{"formula": "tetragonal SrTiO3", "sg": "I4/mcm", "case": "Ir on Ti's site, charge +1, spin 1, about C1 symmetry, nucleus: Sr with 12 O at 2.64 to 2.87 Å, 3.4 Å from the atom with the most spin", "xc": "r²SCAN on HSE06 geometries", "remark": "some of the distortion may be the host's own; the sign means little, as η is near 1", "⁸⁷Sr quadrupolar coupling constant C_Q [MHz]": -7.76}